CuAlGeS4 (space group I-4); r2SCAN (remark: signs depend on the cell's orientation); piezoelectric stress coefficient (e14) 0.11 C/m²; piezoelectric stress coefficient (e15) 0.03 C/m²; piezoelectric stress coefficient (e31) -0.03 C/m²; piezoelectric stress coefficient (e36) 0.13 C/m²